| Crystal | Method | Remark | Result | experimental value |
|---|---|---|---|---|
| WN(10-10) on top of PbF4(001) | r2SCAN+rVV10 with HSE06 band edges | this method failed a lab check: a barrier's change between two metals on one substrate | electron Schottky barrier -0.0426 eV; hole Schottky barrier 3.80 eV | - |
| MgAl2O4(001) covered by Pt(001) | r2SCAN+rVV10 with HSE06 band edges | - | electron Schottky barrier 3.53 eV | - |
| polar orthorhombic hafnia-structured ZrO2(110) covered by Ni(111) | r2SCAN+rVV10 with HSE06 band edges | - | electron Schottky barrier 2.26 eV | Ni on ZrO2: Schottky barrier for electrons 3.2 eV (ALD film on (100) Si, internal photoemission) |
| Sr-terminated SrHfO3(101) covered by Rh(001) | r2SCAN+rVV10 with HSE06 band edges | - | electron Schottky barrier 2.76 eV | - |
| PdCoO2(0001) on top of AlGaN2(100) [wurtzite (11-20)] | r2SCAN+rVV10 with HSE06 band edges | this method failed a lab check: a barrier's change between two metals on one substrate | electron Schottky barrier 2.67 eV; hole Schottky barrier 1.72 eV | - |
| film of a-La0.6P0.4O1.16N0.5 on 4H-SiC | r2SCAN with hybrid band edges | a learned potential made the glass; this method failed a lab check: barrier for electrons | electron injection barrier 1.33 eV | - |
| YSb(100) on top of BAs(110) | r2SCAN+rVV10 with HSE06 band edges | this method failed a lab check: a barrier's change between two metals on one substrate | electron Schottky barrier 1.37 eV; hole Schottky barrier 0.389 eV | - |
| P63/mmc Nb2AlC(10-10) on R-3m BaTiF6(11-20) | r2SCAN+rVV10 with HSE06 band edges | this method failed a lab check: a barrier's change between two metals on one substrate | electron Schottky barrier 0.560 eV; hole Schottky barrier 6.08 eV | - |
| Zr3Al3C5(0001) on top of ZnO(11-20), coincidence cell 3 | r2SCAN+rVV10 with HSE06 band edges | this method failed a lab check: a barrier's change between two metals on one substrate | electron Schottky barrier -0.0442 eV; hole Schottky barrier 2.57 eV | - |
| KMgF3(110) covered by V(110) | r2SCAN+rVV10 with HSE06 band edges | - | electron Schottky barrier 2.81 eV | - |
| Y2BiO2(001) on top of SrSnO3(010) | r2SCAN+rVV10 with HSE06 band edges | this method failed a lab check: a barrier's change between two metals on one substrate | electron Schottky barrier -0.312 eV; hole Schottky barrier 3.89 eV | - |
| Pm-3m NbIr3(110) on Fm-3m ThO2(110) | r2SCAN+rVV10 with HSE06 band edges | this method failed a lab check: a barrier's change between two metals on one substrate | electron Schottky barrier 2.53 eV; hole Schottky barrier 3.50 eV | - |
| In(101) on top of InSiTe3(0001) | r2SCAN+rVV10 with HSE06 band edges | this method failed a lab check: a barrier's change between two metals on one substrate | electron Schottky barrier 0.112 eV; hole Schottky barrier 0.761 eV | - |
| Pm-3m HfIr3(111) on P63mc AlN(11-20) | r2SCAN+rVV10 with HSE06 band edges | this method failed a lab check: a barrier's change between two metals on one substrate | electron Schottky barrier 3.05 eV; hole Schottky barrier 2.59 eV | - |
| monolayer WSe2/Ca2N | r2SCAN+rVV10 with HSE06 band edges | this method failed a lab check: a barrier's change between two contacts, against spectra | electron Schottky barrier 0.633 eV; hole Schottky barrier 1.12 eV | - |
| TmMg(111) on top of CdCl2(0001) | r2SCAN+rVV10 with HSE06 band edges | this method failed a lab check: a barrier's change between two metals on one substrate; 4f levels left out | electron Schottky barrier 0.702 eV; hole Schottky barrier 4.16 eV | - |
| RuAl(110) on top of cubic CuI(110) | r2SCAN+rVV10 with HSE06 band edges | this method failed a lab check: a barrier's change between two metals on one substrate | electron Schottky barrier 1.24 eV; hole Schottky barrier 1.32 eV | - |
| TaC(100) on top of CaO(100) | r2SCAN+rVV10 with HSE06 band edges | this method failed a lab check: a barrier's change between two metals on one substrate | electron Schottky barrier 1.56 eV; hole Schottky barrier 3.75 eV | - |
| Au(100) on top of ZnSb2O6(100) | r2SCAN+rVV10 with HSE06 band edges | this method failed a lab check: a barrier's change between two metals on one substrate | electron Schottky barrier -0.0564 eV; hole Schottky barrier 2.87 eV | - |
| monolayer PtS2/HfSiS | r2SCAN+rVV10 with HSE06 band edges | this method failed a lab check: a barrier's change between two contacts, against spectra | electron Schottky barrier 0.647 eV; hole Schottky barrier 2.00 eV | - |
| Fm-3m Au(100) on Fm-3m CaO(100), fit 2 | r2SCAN+rVV10 with HSE06 band edges | this method failed a lab check: a barrier's change between two metals on one substrate | electron Schottky barrier 3.18 eV; hole Schottky barrier 2.13 eV | - |
| PdTe2(0001) on top of Li2Te(111) | r2SCAN+rVV10 with HSE06 band edges | this method failed a lab check: a barrier's change between two metals on one substrate | electron Schottky barrier 2.44 eV; hole Schottky barrier 0.478 eV | - |
| TaB2/InAs(110) Schottky junction | r2SCAN with HSE06 band edges | this method failed a lab check: a barrier's change between two contacts on one III–V crystal; this method failed a lab check: a barrier's change between two nitrides or other such compounds on Si or Ge | electron Schottky barrier -0.587 eV; hole Schottky barrier 0.837 eV | - |
| Cu(100) on top of ZnSiN2(010) | r2SCAN+rVV10 with HSE06 band edges | this method failed a lab check: a barrier's change between two metals on one substrate | electron Schottky barrier 2.40 eV; hole Schottky barrier 2.48 eV | - |
| Cmcm NiB(110) on P4/nmm WO3(001) | r2SCAN+rVV10 with HSE06 band edges | this method failed a lab check: a barrier's change between two metals on one substrate | electron Schottky barrier -0.849 eV; hole Schottky barrier 2.51 eV | - |
| Y3Si5/AlSb(001) Schottky junction | r2SCAN with HSE06 band edges | this method failed a lab check: a barrier's change between two contacts on one III–V crystal; this method failed a lab check: a barrier's change between two nitrides or other such compounds on Si or Ge | electron Schottky barrier 0.698 eV; hole Schottky barrier 0.873 eV | - |
| Fm-3m Cu(111) on Fm-3m CaF2(111) | r2SCAN+rVV10 with HSE06 band edges | this method failed a lab check: a barrier's change between two metals on one substrate | electron Schottky barrier 3.88 eV; hole Schottky barrier 5.61 eV | - |
| Eu on BAs(001) | r2SCAN with HSE06 band edges | this method failed a lab check: a barrier's change between two contacts on one III–V crystal; this method failed a lab check: a barrier's change between two nitrides or other such compounds on Si or Ge | electron Schottky barrier 1.12 eV; hole Schottky barrier 0.638 eV | - |
| TiSi2(111) (Fddd) on top of MoO3(100) | r2SCAN+rVV10 with HSE06 band edges | this method failed a lab check: a barrier's change between two metals on one substrate | electron Schottky barrier 0.207 eV; hole Schottky barrier 3.00 eV | - |
| Pb/SiGe(110) Schottky junction | r2SCAN with HSE06 band edges | - | electron Schottky barrier 0.853 eV; hole Schottky barrier 0.181 eV | - |
| Fm-3m TiN(100) on R-3m CuCrO2(1-102) | r2SCAN+rVV10 with HSE06 band edges | this method failed a lab check: a barrier's change between two metals on one substrate | electron Schottky barrier 0.903 eV; hole Schottky barrier 2.36 eV | - |
| I4/mmm La2BiO2(103) on Pm-3m KTaO3(110) | r2SCAN+rVV10 with HSE06 band edges | this method failed a lab check: a barrier's change between two metals on one substrate | electron Schottky barrier -0.194 eV; hole Schottky barrier 3.62 eV | - |